DFT results

r²SCAN gives CoRh4 (R-3m) a formation energy of 0.03 eV per atom.
r²SCAN gives ReNaKH₉ (No. 62) a formation energy of -0.32 eV per atom.
r²SCAN predicts that Zr2Zn15Al2 (R-3m) has a formation energy of -0.17 eV per atom.
r²SCAN predicts that GaCrMg₁₄ (No. 187) has a formation energy of 0.02 eV per atom.